DFT results

Q: What does DFT-r2SCAN give for Mg2SiO4 in No. 36 (P = 10 GPa)?
A: The longest distance from Si to its first shell of neighbours is 1.850 Å and the change in volume is -4.580 %.

Q: What does DFT-r2SCAN give for Sr5CaO6 in No. 12?
A: The static dielectric constant is 17.8.

Q: What does PBE0+SOC give for Al3PAsSb in C2221?
A: The theoretical smallest direct gap is 2.384 eV.

Q: What does PET-OMat-S+D3(BJ) (machine-learned potential) give for Ba2BiInS5 in No. 36?
A: The formation energy is -1.40 eV/atom.

Q: What does PET-OMat-S (machine-learned potential) give for MgScCu4 in F-43m?
A: The lowest optical phonon at the zone centre (negative if imaginary) is 103.5 cm⁻¹.

Q: What does N12 give for alpha-Bi2SeO5 in Aem2 (+1.6% uniaxial strain along [001])?
A: The theoretical smallest direct gap is 3.147 eV.

Q: What does r2SCAN+SOC give for La3CuGe3 in No. 44 ((001) plane strained biaxially by -2%)?
A: The density of states within about 0.2 eV of the Fermi level is 0.748 states/eV per atom.

Task: estimate the vdW-DF3-opt1 result for Ca3SnSe4 in P4/mmm.
Answer: theoretical smallest direct gap 0.372 eV

Q: What does PET-OMAD-S+D3(BJ) (machine-learned potential) give for β-Al2TiO5 in No. 63 (+2% uniaxial deformation along [001])?
A: The volume is 10.1 Å³/atom.

Q: What does r2SCAN+rVV10 give for O1-NiO2?
A: The volume is 9.6 Å³/atom.

Q: What does r2SCAN+SOC give for In4NAs3 in No. 156 (P = 6 GPa)?
A: The density of states within about 0.2 eV of the Fermi level is 0.064 states/eV per atom.

Q: What does DFT-PBEsol give for KTaAs2 in No. 122?
A: The volume is 33.3 Å³/atom.